Computed values

- scandium mononitride (space group P6_3mc, No. 186), on the lattice of InN: DFT-r2SCAN lowest optical phonon at the zone centre (negative if imaginary) 175.0 cm⁻¹
- NiRu (space group P4/mmm, No. 123): SevenNet-l3i5 (machine-learned potential) lowest optical phonon at the zone centre (negative if imaginary) 135.7 cm⁻¹